First-principles data

InGa5P3As3 (Cm, no. 8); GGA-PBEsol; shortest distance from P to its first shell of neighbours: 2.349 Å; longest distance from P to its first shell of neighbours: 2.525 Å
AlIn3PAs3 (Pm); GGA-PBE; shortest distance from P to its first shell of neighbours: 2.396 Å; longest distance from P to its first shell of neighbours: 2.601 Å
In5GaP6 (Pm); DFT-LDA; shortest distance from P to its first shell of neighbours: 2.350 Å; longest distance from P to its first shell of neighbours: 2.559 Å
ordered Al1.75Ga0.25NP (Pm, no. 6); GGA-PBEsol; shortest distance from P to its first shell of neighbours: 2.229 Å; longest distance from P to its first shell of neighbours: 2.452 Å
Ga2PAs (Cm); GGA-PBEsol; shortest distance from P to its first shell of neighbours: 2.360 Å; longest distance from P to its first shell of neighbours: 2.386 Å
In2AlPSb2 (Cm, no. 8); GGA-PBE; shortest distance from P to its first shell of neighbours: 2.434 Å; longest distance from P to its first shell of neighbours: 2.659 Å
LiPSe2 (Cc, no. 9); GGA-PBE; shortest distance from P to its first shell of neighbours: 2.239 Å; longest distance from P to its first shell of neighbours: 2.373 Å
Cd2Ti2P3Cl3 (C2/m, no. 12); PBE+D3(BJ); shortest distance from P to its first shell of neighbours: 2.370 Å; longest distance from P to its first shell of neighbours: 2.669 Å
ordered Ga0.4Al0.6P0.4As0.6 (Cm, no. 8); GGA-PBE; shortest distance from P to its first shell of neighbours: 2.388 Å; longest distance from P to its first shell of neighbours: 2.405 Å
ordered In0.5Ga0.5P0.25As0.75 (Pm, no. 6); GGA-PBEsol; shortest distance from P to its first shell of neighbours: 2.372 Å; longest distance from P to its first shell of neighbours: 2.561 Å
CdMnPI (Cm, no. 8); GGA-PBEsol; shortest distance from P to its first shell of neighbours: 2.330 Å; longest distance from P to its first shell of neighbours: 2.627 Å
Ge3N2P2 (Pm, no. 6); GGA-PBE; shortest distance from P to its first shell of neighbours: 2.242 Å; longest distance from P to its first shell of neighbours: 2.620 Å
ordered In0.25Ga0.25Al0.5P (Pm, no. 6); r²SCAN; shortest distance from P to its first shell of neighbours: 2.352 Å; longest distance from P to its first shell of neighbours: 2.552 Å
GaB4P5 (Cm); GGA-PBEsol; shortest distance from P to its first shell of neighbours: 1.951 Å; longest distance from P to its first shell of neighbours: 2.012 Å
sarcopside-type Ni3P2O8; GGA-PBEsol; shortest distance from P to its first shell of neighbours: 1.535 Å; longest distance from P to its first shell of neighbours: 1.609 Å
ordered In0.5Ga0.25Al0.25As0.75P0.25 (Cm, no. 8); GGA-PBEsol; shortest distance from P to its first shell of neighbours: 2.363 Å; longest distance from P to its first shell of neighbours: 2.547 Å